First-principles data

[PBEsol] LiLaI₂ in P6̄m2, hexagonal: resistivity ρ at 300 K = 52.7 uOhm cm